Simulation summary

| Crystal | Space group | Case | Theory | Result |
|---|---|---|---|---|
| FeSb2 | I4/mcm | +1% [001] uniaxial strain | DFT-PBEsol | magnetization M 0.00 Bohr magnetons per atom |
| HfWO5 | Pm | - | PET-OMat-S (machine-learned potential) | Voigt–Reuss–Hill shear modulus 61.89 GPa; VRH-averaged elastic modulus E 158.0 GPa; polycrystalline Poisson's ratio ν (Hill average) 0.277; longitudinal acoustic velocity (polycrystalline average) 5.221 km/s; S-wave velocity of the polycrystalline material 2.902 km/s; elastic-constant Debye temperature T_D 396.6 K |
| PtNiGe2 | Pmc21 | +2.4% uniaxial strain along [010], other dimensions held | PBE+SOC | electronic density of states near the Fermi level (within about 0.2 eV) 0.305 states/eV per atom |
| CuInI4 | P2/m | - | DFT (LDA) | atomic volume 31.4 Å³ per atom |